DFT results

Calculations on the reaction B-N + H2S → B-SH + H-N of one molecule with one B-N bond in a-BN (sp²) (in the pre-reaction complex at one representative 1.46 Å B–N bond, attacked B coordinated by 3 N, leaving N by 3 B at 121° and 129° to that bond) with r2SCAN+rVV10 (remark: the glass is a bond-switching model) yield an atoms-in-molecules (AIM) charge on the B undergoing attack of 2.26 e, a Bader charge q(N) of the leaving atom of -2.26 e, an atoms-in-molecules (AIM) net charge of the molecule's sulfur of -0.03 e and a Bader charge q(H) of the transferred atom of -0.01 e.

Calculations on the reaction B-O + HBr → B-Br + H-O of one molecule with one B-O bond in borophosphosilicate glass (Si28B6P4O75, B:P:Si = 3:2:14) (product structure for a typical bond of length 1.36 Å, where the B under attack has 3 O neighbors and the departing O has 1 B and 1 Si, at 137° to the bond) with r2SCAN+rVV10 (remark: the glass is a bond-switching model; the attacked bond doesn't fully break) yield an atoms-in-molecules (AIM) charge on the B undergoing attack of 2.28 e, a Bader charge q(O) of the leaving atom of -1.54 e, an atoms-in-molecules (AIM) net charge of the molecule's bromine of -0.62 e and a Bader charge q(H) of the transferred atom of 0.68 e.